Computed values

r2SCAN+rVV10 run on CuV2Te4 in Pm finished: highest magnetic moment on any atom = 1.93 μ_B, μ_0M_s = 0.25 T, spin polarization ratio at the Fermi energy (absolute value) = 41 %, energy by which FM order is favored over the best competing order = 10 meV per magnetic atom
r²SCAN run on MgCoNi in Amm2 finished: highest magnetic moment on any atom = 1.87 μ_B, μ_0M_s = 0.61 T, spin polarization ratio at the Fermi energy (absolute value) = 45 %, energy by which FM order is favored over the best competing order = 15 meV per magnetic atom
r²SCAN run on Ga24RuB7N32 in P1 (remark: the magnetic order is undecided) finished: highest magnetic moment on any atom = 0.56 μ_B, μ_0M_s = 0.02 T, energy by which FM order is favored over the best competing order = 0.0 meV per magnetic atom
r²SCAN run on Ruddlesden-Popper Sr3Mn2O7 finished: highest magnetic moment on any atom = 2.41 μ_B, μ_0M_s = 0.00 T, energy by which FM order is favored over the best competing order = -80.1 meV per magnetic atom